Calculations on an O atom (bonded to 2 Ga and 1 Zn; 2.88 Å from the defect) at interstitial H (charge -1; as a hydroxyl; nearest metals Zn at 2.6 Å, Zn at 2.6 Å, In at 2.7 Å, Ga at 2.8 Å and Ga at 3.1 Å) in reduced-density amorphous InGaZnO4 (ρ = 4.75 g cm⁻³) with HSE06 on r²SCAN geometries (remark: such values missed their lab check; a learned potential made the glass; metals trap two of the electrons, and in HSE06 such forms are almost never as stable as charge +1) yield a C_Q (e²qQ/h) of ¹⁷O of -4.89 MHz.